Computed values

Compound  Case  Theory  Remark  Result
unsupported (001) nanosheet comprising 6 cationic layers of orthorhombic Pca21-HfO2  P ∥ c, Cl⁻(ads) on the P+ face and H⁺(ads) on the P− face, 1 of each per 26 Å² cell  r²SCAN+rVV10  not checked against measurements  effective coordination number in cation layer 1 (counted from the polarization's positive face) 5.5; effective coordination number in cation layer 2 (counted from the polarization's positive face) 7.1; effective coordination number in cation layer 3 (counted from the polarization's positive face) 6.8; effective coordination number in cation layer 4 (counted from the polarization's positive face) 6.8; effective coordination number in cation layer 5 (counted from the polarization's positive face) 6.7; effective coordination number in cation layer 6 (counted from the polarization's positive face) 5.8
gas-phase reaction RuCp2 + C6H5OH → Ru(OC6H5)Cp + CpH  second reactant: a molecular model of a phenolic hydroxyl; surface modeled: an oxidised carbon mask, or a resist  ωB97X-D3(BJ)  -  H-C distance (new bond in the second product) 1.11 Å; H-C Mayer bond order (new bond in the second product) 0.92
orthorhombic Pca2₁ Hf0.5Zr0.5O2  (011) layer biaxially strained by +2%, one Hf16Zr16O64 quasirandom cell, no configurational averaging  HSE06 on r²SCAN+rVV10 geometries  not checked against measurements  calculated band gap 5.7 eV
monolayer H-MoTe2 on a polar monolayer of CuInP2S6  √3×√3 on 1×1 cells, rotated by 30°, the polar layer strained to fit, the polar layer's dipole towards H-MoTe2, which lies on its side with the Cu  rev-vdW-DF2  not checked against measurements  valence band offset (H-MoTe2's edge minus the polar layer's) 0.857 eV; valence band edge of H-MoTe2 relative to the vacuum below the polar layer -5.658 eV; conduction band offset (H-MoTe2's edge minus the polar layer's) 0.197 eV; conduction band edge of H-MoTe2 relative to the vacuum below the polar layer -4.509 eV
12.5 cat.% La + 6.25 cat.% Ti co-doped tetragonal HfO2 (P42/nmc) with compensating O vacancies on 3.12% of O sites  no applied stress, one SQS realization with cell contents Hf26La4Ti2O62  r²SCAN  not checked against measurements; the tetragonal cell is distorted, and is tetragonal only on average  mean optical permittivity 4.73
gas-phase reaction CH3N(CH3)CH2C(CH3)O → CH3C(CH2)O + N(CH3)2  -  optB88-vdW//PBE0-D3(BJ)  not checked against measurements  reaction enthalpy at 298 K 280.2 kJ/mol
wurtzite AlN with Sr on 12.5% of the cation sites and Si on 12.5% of the cation sites  stress-free, one quasi-random Al36Sr6Si6N48 cell  PBEsol  -  longitudinal sound speed along c at open circuit 9.37 km/s
RhO(MeCp) adsorbed on Rh(111)  -  rev-vdW-DF2  -  shortest bond from adsorbate Rh to surface Rh 2.57 Å; shortest bond from adsorbate O to surface Rh 2.01 Å; longest Rh-C bond length within the adsorbate 2.25 Å; longest C-C bond length within the adsorbate 1.49 Å; Rh-O bond length within the adsorbate 2.02 Å